DFT results

Formula  System  Theory  Remark  Quadrupole coupling C_Q of ⁷¹Ga [MHz]  Field-gradient asymmetry η
amorphous InGaZnO₄  Ga atom (neighbours O at 1.84, 1.88, 2.01 and 2.02 Å; H at 1.67 Å; nearest metal Zn at 3.11 Å; 1.67 Å from the defect) at an O vacancy holding one H (charge -1; as H on metal; the missing O was bonded to 1 In, 1 Ga and 2 Zn; nearest metals Ga at 1.7 Å, Zn at 2.0 Å, Zn at 2.4 Å, In at 3.1 Å and Ga at 3.2 Å)  DFT (r2SCAN)  such values missed their lab check; a learned potential made the glass; it may ionize in a larger cell; metals trap two of the electrons, and in HSE06 such forms are almost never as stable as charge +1  22.5  0.43